First-principles data

Task: estimate the rev-vdW-DF2 result for Al(N(CH3)2)Cl2 adsorbed on Al/Rh-terminated RhAl(110).
Answer: largest Al-Cl bond length inside the adsorbate 2.29 Å

Q: What does B2GP-PLYP-D3(BJ)//ωB97X-D3(BJ) give for the gas-phase electron-impact dissociative ionization CFBr + e⁻ → Br⁺ + CF + 2e⁻ (remark: this method's mean absolute error is over its lab check's limit)?
A: The thermochemical reaction threshold ΔE(0 K) is 14.24 eV.

Q: What does HSE06 (partly with r2SCAN force constants) + T-matrix and Boltzmann transport give for the point defect Br_C in diamond (C) (charge +1, no free-carrier scattering, 1e20 defects/cm³) (remark: the same calculation in r2SCAN missed its lab check on dopants that give free carriers; from a small supercell, whose images affect the defect strongly; the force constants are rough)?
A: The average inverse relaxation time for phonon-defect scattering at 4 THz is 4.7 ns⁻¹, the average inverse relaxation time for phonon-defect scattering at 6 THz is 78 ns⁻¹, the average inverse relaxation time for phonon-defect scattering at 8 THz is 860 ns⁻¹, the average inverse relaxation time for phonon-defect scattering at 12 THz is 170 ns⁻¹, the average inverse relaxation time for phonon-defect scattering at 16 THz is 160 ns⁻¹ and the average inverse relaxation time for phonon-defect scattering at 24 THz is 140 ns⁻¹.

Task: estimate the scalar-relativistic PBE0 result for a single gas-phase pair of neutral Ca and Rb atoms (lowest electronic state found, relative to the separate atoms) (remark: not checked against measurements).
Answer: potential energy of interaction with the atoms 0.25 Å apart 8037.7 eV, potential energy of interaction with the atoms 0.3 Å apart 5264.9 eV, potential energy of interaction with the atoms 0.35 Å apart 3661.6 eV, potential energy of interaction with the atoms 0.4 Å apart 2594.6 eV, potential energy of interaction with the atoms 0.45 Å apart 1832.9 eV and potential energy of interaction with the atoms 0.5 Å apart 1334.1 eV

Q: What does r2SCAN+rVV10 give for the Ni interstitial embedded within the layer of free-standing monolayer InSe (remark: not checked against measurements)?
A: The binding energy of the free neutral atom to the sheet (positive if bound) is 3.75 eV.

Q: What does DFT-r2SCAN give for an O atom (bonded to 3 Zn; 3.75 Å from the defect) at an O vacancy holding one H (charge +1; as H on metal; the missing O was bonded to 1 In, 1 Ga and 2 Zn; nearest metals Ga at 1.9 Å, Zn at 2.0 Å, In at 2.5 Å, Zn at 2.6 Å and Zn at 3.3 Å) in amorphous oxide with a metal composition of In:Ga:Zn = 1:1:4 (remark: not checked against measurements; a learned potential made the glass; without the cell's charged background, about 0.2 eV higher per unit of positive charge; with the core hole its sign may differ)?
A: The O 1s binding energy shift in the initial-state approximation, relative to the O mean in the pristine film is -0.07 eV and the initial-state contribution to the O 1s binding energy shift, referenced to the same atom with no defect present is -0.01 eV.

Task: estimate the r2SCAN+rVV10 result for a free-standing (111) slab of polar orthorhombic (Pca21) ZrO2 with 5 cation layers (polar axis c, 1×2 cell, with 3 × (F⁻ added on the positive face and O replaced by F on the negative face) per 92 Å² cell) (remark: the same calculation in HSE06 missed its lab check; the k-mesh can miss a band edge).
Answer: ionisation energy from the bulk band edge (polarisation's positive face) 7.11 eV and ionisation potential from the bulk valence band maximum at the negatively polarised face 6.72 eV

Q: What does binary-encounter-Bethe (BEB) theory on Hartree-Fock orbitals with an ωB97M-V threshold give for gaseous Zr(NMe2)3 (name: tris(dimethylamido)zirconium) (remark: not checked against measurements; Hartree-Fock's electronic state may differ from DFT's)?
A: The total ionisation cross section σ_ion for 8 eV electrons is 0.943 Å², the total ionisation cross section σ_ion for 10 eV electrons is 1.83 Å², the total ionisation cross section σ_ion for 12 eV electrons is 3.11 Å², the total ionisation cross section σ_ion for 15 eV electrons is 5.59 Å², the total ionisation cross section σ_ion for 20 eV electrons is 11.3 Å² and the total ionisation cross section σ_ion for 30 eV electrons is 19.8 Å².

Task: estimate the DFT-r2SCAN result for an O atom (bonded to 4 In; 3.73 Å from the defect) at an O vacancy (charge 0; the missing O was bonded to 3 In and 1 Ga; nearest metals In at 1.8 Å, Ga at 1.9 Å, In at 2.6 Å, In at 3.4 Å and In at 3.6 Å) in amorphous oxide with a metal composition of In:Ga:Zn = 2:1:1 (remark: such values missed their lab check; a learned potential made the glass).
Answer: oxygen-17 quadrupolar coupling C_Q 1.45 MHz and asymmetry parameter of the nuclear quadrupole interaction 0.12

Q: What does r2SCAN+rVV10 give for the reaction SiH4(g) → SiH3* + H* (dissociative adsorption) at two neighbouring rebonded atoms at a step's foot (bare Si and bare Si) on H-covered Si(001)-(2×1) with rebonded SB step edges, apart from the reacting sites (4.73 nm² cell)?
A: The d(Si–Si) at the TS (bond formed) is 3.04 Å, the TS distance between the H and Si atoms that become bonded is 2.14 Å, the R(Si-H) in the transition-state geometry, bond broken is 1.56 Å and the ν_i(TS), lower bound is 274 cm^-1.

Task: estimate the DD-RSH-CAM result for the point defect Na_Cu in cuprite Cu2O.
Answer: only stable charge state q 0.00 e

Q: What does HSE06 on r2SCAN+rVV10 geometries give for a parallel bilayer of HfSe2 on ZrSe2 in AbC BcA stacking (sites lettered from the bottom, anions in capitals, strained to a common lattice) (remark: not checked against measurements)?
A: The calculated energy band gap is 1.05 eV.

Q: What does ωB97M-V/SMD//B3LYP-D4 with no outer waters give for aqueous [VO2Cl2]⁻ (tetrahedral, singlet)?
A: The HOMO energy is -10.588 eV, the LUMO eigenvalue (state may have diffuse character) is -0.401 eV, the ΔG_solv (implicit solvent) is -208.0 kJ mol⁻¹ and the electric dipole moment with respect to the center of mass is 2.31 D.

Q: What does PBE0-D3(BJ)//ωB97X-D3(BJ) give for the gas-phase dissociation B(GeH3)Cl2 → BCl2 + GeH3 (remark: not checked against measurements)?
A: The D_0 is 3.37 eV.

Task: estimate the r2SCAN-D4//ωB97X-D3(BJ) result for the gas-phase dissociation PCl2(NHtBu) → PCl(NHtBu) + Cl (remark: not checked against measurements).
Answer: D_0 3.42 eV

Q: What does transition-state theory on r2SCAN+rVV10 give for the reaction Ru(tmm)(CO)3 → Ru(tmm)(CO)2* + CO (Ru(tmm)(CO)3 = tricarbonyl(trimethylenemethane)ruthenium) at a full inhibitor layer of butylamine (bound by BuNH2 → C4H11N*; 1.7 per nm²), less one molecule per cell, on amorphous Si3N4 with 4.3 NH2 and 4.3 NH per nm² (1.16 nm² cell, gas at 10 Pa) (remark: not checked against measurements; a lower path may exist; an unconfirmed saddle; its edge-sharing tetrahedra may be unusually reactive; one patch of a glass that a learned potential made; other bonds change too; the slab has a lower form; the top may be a constrained point on the way into the layer; with estimated vibrations)?
A: The Arrhenius activation energy referenced to the adsorbed state at 250 °C is 1.57 eV, the log10 A (s⁻¹), reaction from the adsorbed state, 250 °C is 13.3, the base-10 logarithm of the unimolecular rate constant from the adsorbed state in s⁻¹ at 250 °C is -1.8, the common logarithm of the rate coefficient for the reverse process (per second) at 250 °C is 4.7 and the log10 of the reaction probability per impingement at T = 250 °C is -13.3.